First-principles data

tetragonal CrNb4N5 (space group I4/m, No. 87) by DFT (r2SCAN) → lattice constant a 6.968 Å, lattice constant c 4.298 Å, density 7.856 g/cm³, mean distance to the nearest neighbour 2.117 Å, shortest distance between two atoms 2.069 Å
cubic strontium hexafluorotitanate (space group Fm-3m, No. 225), (1 1 0) face, 9.1 Å slab by optB88-vdW → calculated smallest direct gap 3.054 eV
orthorhombic PtHfGe (space group Pnma, No. 62), neutral Hf_{Pt}, pure-element reservoirs, 24-atom supercell by rSCAN (remark: doubtful: it includes the strain energy of another functional's geometry) → defect formation energy 1.88 eV
CoPt2Cu4 (space group P1) by v2-sregTM → net moment 0.31 μB/atom
tetragonal Fe2RuZr3 (space group P4/mmm, No. 123), (1 0 1) face, 6.0 Å slab by PBEsol+DMFT → largest lasting moment of a d shell in the paramagnet 1.130 μB, largest instantaneous moment of a d shell 2.015 μB, mass enhancement of the quasiparticles 1.736
hexagonal GaHf3N2 (space group P63/mmc, No. 194), neutral C_{i}, 48-site supercell by r2SCAN+SOC → density of states within about 0.4 eV of the Fermi level 0.339 states/eV per atom
tetragonal IrRb3O4 (space group I4/mmm, No. 139), Cl_{O}, 25% Cl-doped by HISS → calculated gap between filled and empty levels 3.290 eV, net spin moment of the cell 1 μB, largest spin moment on one atom 0.443 μB
monoclinic Al2Ga4PAs5 (space group Pm, No. 6), neutral Vac_{Ga} (site 2 of 4), pure-element reservoirs, 24-atom supercell by DFT (PBEsol) (remark: doubtful) → defect formation energy 3.58 eV